DFT results

Formula	Space group	Method	Remark	DOS near EF (about ±0.2 eV) [states/eV per atom]
Mg2Sc6BO	Fm-3m	MS0	doubtful: the average over energy may be far from the value at the Fermi level itself, and can even change the other way	0.926